Simulation summary

| Formula | Space group | System | Theory | Remark | Result | measured |
|---|---|---|---|---|---|---|
| AlN3SiSr | Pmc21 | - | r²SCAN | - | shear modulus of elasticity 103 GPa; modulus of elasticity 257 GPa | - |
| Ca3Bi2O | Pbam | - | r²SCAN | - | shear modulus of elasticity 17 GPa; modulus of elasticity 44 GPa | - |
| Mg2O4Zr | Pbam | - | r²SCAN | - | volumetric mass density 4.23 g/cm^3; signed distance to the hull of all other phases (positive above) 120 meV atom⁻¹; atomization energy per atom 6.11 eV atom⁻¹ | - |
| Rb2HfF6 (rubidium hexafluorohafnate) | P-3m1 | - | DD-r2SCANH with spin-orbit coupling | - | theoretical band-gap energy 13.14 eV | - |
| fcc copper | - | (100) face | r²SCAN | - | work function φ 4.56 eV | work function 4.59 eV (fcc, single crystal, (100) face, photoemission) |
| Bi8O48SnSr16Y7 | P-1 | - | r2SCANh | - | volume per atom 14.7 Å³ per atom | - |
| HfNiRh2 | P4/mmm | - | r²SCAN | - | total magnetic moment per atom 0.24 μB/atom | - |
| Rb2Ti4O9 | C2/m | - | r²SCAN | - | ΔHf -3.11 eV atom⁻¹ | - |
| Heusler GaNi2Ti | Fm-3m | - | PBEsol | - | volumetric mass density 7.95 g/cm^3; signed distance to the hull of all other phases (positive above) -35 meV atom⁻¹; electronic DOS g(EF) 0.88 per eV per atom | - |
| skutterudite NiSb3 | - | (100) face | PET-MAD, on structures that it relaxed and DFT didn't | on the second side of (100), C next to Ni, H to Ni and Sb | E_ads(dissociated CH4, adjacent fragments, MLIP//MLIP) 1.06 eV | - |
| LiLuO8W2 | P2/c | - | r²SCAN | - | volume per atom 11.9 Å³ per atom | - |
| BaCuSeF | P4/nmm | - | HSE06 | - | theoretical band-gap energy 2.55 eV | band gap 3.0 eV (P4/nmm, 298 K, bulk, undoped) |
| Bi3InTa4O16 | P2 | - | r2SCANh | - | total magnetic moment per atom 0.00 μB/atom | - |
| Zr6Nb6C11 | C2/m | (101) surface | r²SCAN | - | surface energy σ 1.72 J m-2 | - |
| CsZnPO4 (cesium zinc phosphate) | Pna21 | - | r2SCAN+rVV10 | - | theoretical band-gap energy 4.74 eV | - |
| Au3Br6MnO18 | P-1 | - | r²SCAN | - | shear modulus of elasticity 12 GPa; modulus of elasticity 28 GPa | - |
| AgF6LiSi | P-31c | - | r2SCAN+rVV10 | - | volumetric mass density 3.93 g/cm^3; signed distance to the hull of all other phases (positive above) 21 meV atom⁻¹; atomization energy per atom 4.59 eV atom⁻¹ | - |
| CrNaSe2 | R-3m | - | r2SCAN+rVV10 | - | ΔHf -1.10 eV atom⁻¹ | - |
| Ba2HfO6Ti | Fm-3m | spin-unpolarized | r2SCANh | - | theoretical direct band gap 3.77 eV; volumetric mass density 7.34 g/cm^3 | - |
| Ho2O2S (holmium oxysulfide) | P-3m1 | - | the study of doping limits (r2SCAN, against HSE06's band edges) | - | E_CBM − E_pin for n-type doping -0.63 eV; p-type Fermi-level pinning energy above the valence-band maximum 0.03 eV | - |
| K16Na16O48SiTe15 | P3 | - | HSE06 | - | theoretical band-gap energy 4.71 eV | - |
| Al15Ge16NiO48 | C2 | - | HSE06 | - | theoretical band-gap energy 2.31 eV | - |
| Ruddlesden-Popper FeO4Sr2 | - | - | r²SCAN | - | ΔHf -2.53 eV atom⁻¹ | - |
| Al2Mg5 | Ibam | (130) face | r²SCAN | - | surface energy σ 0.73 J m-2 | - |